Formula & Symmetry & System & Theory & Remark & Result \\
\hline
amorphous indium gallium zinc oxide with an atomic ratio of In:Ga:Zn = 5:1:6 & - & O atom (bonded to 4 Zn; 3.45 Å from the defect) at interstitial H (charge -1; as a hydroxyl; nearest metals Zn at 2.3 Å, In at 2.6 Å, In at 2.8 Å, Zn at 2.9 Å and In at 2.9 Å) & HSE06 on r2SCAN geometries & such values missed their lab check; a learned potential made the glass; it may ionize in a larger cell; metals trap two of the electrons, and in HSE06 such forms are almost never as stable as charge +1 & quadrupole coupling C_Q of ¹⁷O 3.11 MHz \\
a-Al$_2$O$_3$ with an OH site density of 7.2 sites/nm² & - & reaction C2H5O* + H* → EtOH at a full inhibitor layer of ethanol (bound by EtOH + OH* → C2H5O* + H2O; 5.4 per nm²), 1.11 nm² supercell & transition-state theory on rev-vdW-DF2//r2SCAN+rVV10 & r2SCAN+rVV10 missed its lab check on layers' densities and losses; one patch of a glass that a learned potential made; the loss may only thin the layer; the slab has a lower form & log10 of the net rate per site in s⁻¹, ignoring competing reactions (150 °C) 9.2; log10 of the net rate per site in s⁻¹, ignoring competing reactions (250 °C) 10.6; log10 of the net rate per site in s⁻¹, ignoring competing reactions (350 °C) 11.3; log10 of the net rate per site in s⁻¹, ignoring competing reactions (450 °C) 11.6 \\
the gas-phase dissociation Mo(MeCp)2⁻ → Mo(MeCp) + MeCp⁻ & - & - & ωB97M-V//ωB97X-D3(BJ) & not checked against measurements & dissociation energy at 0 K 4.28 eV \\
gas-phase dissociation HfCp(OMe)3⁻ → Hf(OMe)3 + Cp⁻ & - & - & ωB97M-V//ωB97X-D3(BJ) & not checked against measurements; the ion is at best metastable & dissociation energy at 0 K 1.62 eV \\
diamond cubic Si & Fd-3m & interstitial N next to interstitial N, charge 0, C2h symmetry, local vibrational mode: the 4th highest of 8, shared by the defect's N and N & r2SCAN & - & harmonic wavenumber 737 cm-1; harmonic wavenumber (¹⁵N in place of ¹⁴N at both of the defect's N) 720 cm-1 \\
the gas-phase dissociative ionization e⁻ + GeCl2(OH2) → GeCl(OH2) + Cl⁺ + 2 e⁻ & - & - & B2GP-PLYP-D3(BJ)//ωB97X-D3(BJ) & not checked against measurements & thermochemical threshold energy at 0 K 17.04 eV \\
alpha-beryllium monoxide & - & magnesium on the beryllium site, uncharged defects, concentration 1×10^20 cm^-3 & HSE06 (partly with r2SCAN force constants) + T-matrix and Boltzmann transport & the same calculation in r2SCAN missed its lab check & lattice thermal conductivity at 300 K (perpendicular to c) 209 W/(m K); lattice thermal conductivity at 300 K (along c) 215 W/(m K) \\
N(CH$_3$)$_3$* ⟶ CH$_3$N(CH$_2$)CH$_3$* + H* at the Ni-terminated (100) facet of δ-phase Ni$_2$Si (lattice constants b < a < c) & - & - & RPBE//rev-vdW-DF2 & - & activation barrier from the adsorbed reactant 1.23 eV; energy of the transition state relative to the gas-phase reactant 0.65 eV \\
bare Mo(110) & - & reaction MoCl4* → MoCl3* + Cl* (further dissociation; following MoCl5 → MoCl4* + Cl*; the grafted Mo is bonded to four Mo of the surface), 1.12 nm² cell & RPBE//r2SCAN+rVV10 & not checked against measurements; other bonds change too & reaction energy -0.44 eV \\
gaseous BFI & - & name: fluoroiodoboron & B2GP-PLYP-D3(BJ)//ωB97X-D3(BJ) & not checked against measurements & vertical ionization energy 8.70 eV; vertical electron affinity 0.90 eV; adiabatic electron affinity 1.88 eV; anion vertical detachment energy 3.05 eV \\
surface step Ti(CH$_3$)Cl$_3$* + H* → Ti(CH$_3$)Cl$_2$* + HCl* on γ-TiAl(110) terminated by Al & - & - & optB88-vdW//rev-vdW-DF2 & this method puts whole depositions too far uphill & reaction energy (each species adsorbed separately) 2.16 eV \\
hydroxylated MgO(111) surface with 13.1 bridging OH groups per nm² & - & surface O atom (bonded to 3 Mg, and to Mo of the adsorbate; level with the adsorbate-free surface's top heavy atom) beside the adsorbed product of the step O-H* + MoO2Cl2 → O-MoO2Cl* + HCl, adsorption density 1.09 nm⁻² & r2SCAN ΔSCF on r2SCAN+rVV10 geometries & its lab check passed, but had no case like this; the product may have lower forms & core-level O 1s binding energy (from the vacuum level of the adsorbate-free surface, calibrated to one measured line) 533.21 eV; core-level O 1s binding-energy shift (relative to the substrate's own line) 0.98 eV; initial-state part of the O 1s shift (relative to the substrate's own line) 1.51 eV; final-state (screening) part of the O 1s shift (relative to the substrate's own line) -0.53 eV \\
MoSi$_2$ (moly disilicide) & I4/mmm & free-standing [100] nanowire (d = 1.65 nm), periodic Mo$_{17}$Si$_{34}$ cell of 51 atoms, current parallel to the wire, at 300 K & r2SCAN & not checked against measurements; magnetic here, unlike the bulk, perhaps spuriously; functionals differ widely on its moments; its moments gain little, and may vanish with more k-points; another spin state competes; the k-mesh may miscount a channel & ballistic conductance 6.74 G₀; ballistic conductance per cross-sectional area 0.245 ×10¹⁵ S/m²; ratio to the bulk's ballistic conductance per area 2.27; ratio to the bulk's conductivity (at the same constant relaxation time) 1.11; share of the ballistic conductance in the majority spin channel 48 % \\
Y/Nb co-substituted HfO$_2$ (monoclinic, P21/c) with cation fractions of 3.12% and 3.12%, respectively & - & fully relaxed Hf$_{30}$YNbO$_{64}$ supercell, one special quasi-random structure & LDA & not checked against measurements & shortest edge of the pseudocubic cell 5.053 Å; middle edge of the pseudocubic cell 5.147 Å; longest edge of the pseudocubic cell 5.215 Å \\
aqueous reaction Si(NH$_2$)$_2$F-NH$_2$ + F⁻ (Si–N cleavage, SiN_x cluster model) & - & 3 added explicit waters, c(etchant) = 1 mol/L, along the associative path & ωB97M-V/SMD//B3LYP-D4 & this method missed its lab check & Gibbs energy of the third transition state relative to the separated reactants (Si-F forms, 25 °C) 72.6 kJ/mol; Gibbs energy of the fourth intermediate relative to the separated reactants (adduct, 25 °C) 35.2 kJ/mol; Gibbs energy of the fourth transition state relative to the separated reactants (Si-N breaks, 25 °C) 39.9 kJ/mol; Gibbs energy of the product complex relative to the separated reactants (25 °C) -26.7 kJ/mol \\
dissociative (e, 2e) ionisation of an isolated Rh(allyl) molecule into a singly charged rhodium cation and neutral allyl & - & - & ωB97M-V//ωB97X-D3(BJ) & not checked against measurements; unsure, as CCSD(T) disagrees; an atom's spin-orbit lowering may be too small & thermochemical threshold energy at 0 K 10.16 eV \\